Computed values

Task: estimate the DFT-LDA result for NbO4W (Cmmm, #65) (remark: doubtful: it includes the strain energy of another functional's geometry).
Answer: energy of formation -2.59 eV per atom

Task: estimate the HSE03 result for CrN6Nb3Zr2 (P3m1, #156) (AFM stacking of FM (0001) layers).
Answer: net moment 0.00 μB per atom

Task: estimate the r2SCAN meta-GGA result for Pt6AgAu (P4/mmm) (+3% biaxial strain in the (001) plane).
Answer: volume 16.0 Å³ per atom

Q: What does DFT (PBEsol) give for N2Sn3Ta2Zr3 (Fmmm, #69)?
A: The energy of formation is -0.20 eV per atom.

Task: estimate the r2SCAN meta-GGA result for CoCu4In (F-43m, #216) (+0.8% biaxial strain parallel to (001)) (remark: doubtful: the cells may be in different spin or electronic states, so their differences needn't come from the stated change).
Answer: density 8.912 g/cm³, mean distance to the nearest neighbour 2.536 Å, shortest distance from In to its first shell of neighbours 2.823 Å, longest distance from In to its first shell of neighbours 2.959 Å and strain normal to the (001) plane -0.524 %

Q: What does WC give for MnB2 (manganese diboride) (P6/mmm, #191) (remark: not the ground state)?
A: The net moment is 0.58 μB per atom.
In experiments on it, the saturation moment per atom is 0.19 μB (per Mn atom, corrected for Mn3B4 impurity).

Q: What does DFT (PBEsol) give for ordered In0.8Al0.2P0.8Sb0.2 (Imm2, #44)?
A: The lowest optical phonon at the zone centre (negative if imaginary) is 35.24 cm⁻¹.

Q: What does DFT (PBEsol) give for SrAuAl2Ge (I4mm)?
A: The density of states within about 0.2 eV of the Fermi level is 0.252 states/eV per atom.

Task: estimate the HSE06 hybrid DFT result for AuPd5 (C2/m, #12) (P = 16 GPa).
Answer: density of states within about 0.2 eV of the Fermi level 1.101 states/eV per atom

Q: What does SOGGA11 give for O4PdTc (P21/c, #14) (constrained to the MnPdO4 lattice) (remark: doubtful: a missing or small moment may come from starting with too little spin, or none)?
A: The density of states within about 0.4 eV of the Fermi level is 0.450 states/eV per atom.

Task: estimate the HSE12s result for ordered Ta0.5Nb0.5Co2 (P-6m2, #187) (remark: doubtful: it includes the strain energy of another functional's geometry).
Answer: energy relative to the P63mc order 0.239 meV/atom

Q: What does DFT-LDA give for Ba2GeMg6Si2 (Cm, #8) (remark: doubtful: it includes the strain energy of another functional's geometry)?
A: The energy of formation is -0.32 eV per atom.

Task: estimate the r2SCAN+D3(BJ) result for C28H20N2O2S2 (P21/c, #14) (P = 1 GPa).
Answer: lowest optical phonon at the zone centre (negative if imaginary) 35.25 cm⁻¹

Task: estimate the r2SCAN meta-GGA result for AsBaNa6 (R-3m, #166).
Answer: energy of formation -0.16 eV per atom

Task: estimate the DFT (PBEsol) result for ordered Hf0.5Ti0.5CrN (Pm, #6).
Answer: shortest distance from Cr to its first shell of neighbours 1.942 Å and longest distance from Cr to its first shell of neighbours 1.972 Å

Task: estimate the HISS result for C4MoTi3 (I4/mmm, #139).
Answer: computed band gap 0.00 eV